Simulation summary

transition state for the gas-phase protolysis reaction MoO2Br2 + CH3CH2OH → MoO2(CH3CH2O)Br + HBr, singlet path; ωB97X-D3(BJ); forming H–Br bond length 1.58 Å; Mayer bond index for the forming H-Br bond 0.66
transition state for the gas-phase protolysis reaction Ta(NH2)Br4 + NH3 → Ta(NH2)2Br3 + HBr, singlet path, step 1 of 2; ωB97X-D3(BJ); H–Br distance (bond formed in the reaction) 2.15 Å; H–Br Mayer BO (bond made in the reaction) 0.25
transition state for the gas-phase protolysis reaction BBr3 + (CH3)3CNH2 → BBr2NHC(CH3)3 + HBr, singlet path; ωB97X-D3(BJ); forming H–Br bond length 1.88 Å; Mayer bond index for the forming H-Br bond 0.45